{"compound": "Ta2FeMn2O8", "space_group": "C2/c", "method": "PBE+U", "net spin moment [μ_B/atom]": 0.00}
{"compound": "Fe", "space_group": "I-43m", "method": "LDA", "net spin moment [μ_B/atom]": 0.43, "lab value": "Fe (bcc, Im-3m): saturation moment per atom 2.2 μB (0 K)"}
{"compound": "Ni3PdSi6", "space_group": "R-3m", "method": "PBE", "net spin moment [μ_B/atom]": 0.00}
{"compound": "CuPt5Mn6", "space_group": "Pmmm", "method": "SCAN", "net spin moment [μ_B/atom]": 2.24}
{"compound": "NiCo2Fe3", "space_group": "Cmmm", "system": "lattice fixed to that of Fe3Co2Pd", "method": "PBE", "net spin moment [μ_B/atom]": 2.15}
{"compound": "RuHfPb2O6", "space_group": "C2/m", "method": "RPBE", "net spin moment [μ_B/atom]": 0.20}
{"compound": "Ga3Ni12Hf", "space_group": "P4/mmm", "system": "-1% (001) biaxial strain", "method": "PBE", "net spin moment [μ_B/atom]": 0.01}
{"compound": "MnLaSi", "space_group": "P4/nmm", "system": "magnetic ordering: ferromagnetic", "method": "PBE", "net spin moment [μ_B/atom]": 0.60, "lab value": "MnLaSi (PbFCl type, P4/nmm): saturation moment per atom 0.08 μB"}
{"compound": "Pd3Pt2Fe3", "space_group": "P-4m2", "method": "PBE", "net spin moment [μ_B/atom]": 1.34}
{"compound": "double perovskite MoNiBa2O6", "method": "PBE", "remark": "not the ground state", "net spin moment [μ_B/atom]": 0.20}
{"compound": "FeY2O4", "space_group": "I4/mmm", "system": "at 4 gigapascals", "method": "PBE", "net spin moment [μ_B/atom]": 0.42}
{"compound": "Nb4Co4Si7", "space_group": "I4/mmm", "method": "PBE", "net spin moment [μ_B/atom]": 0.00}
{"compound": "Fe2Ca3Li10", "space_group": "P6_3/mmc", "method": "PBE", "net spin moment [μ_B/atom]": 0.34}
{"compound": "stannite SnMnCu2Se4", "space_group": "I-42m", "system": "+1.8% shear deformation between [001] and [100]", "method": "PBE", "net spin moment [μ_B/atom]": 0.59}
{"compound": "NaV2O5", "space_group": "Pmmn", "system": "started as Pmmn", "method": "PBEsol", "net spin moment [μ_B/atom]": 0.12}
{"compound": "PbTlHgCo9", "space_group": "I4mm", "method": "PBE", "net spin moment [μ_B/atom]": 1.07}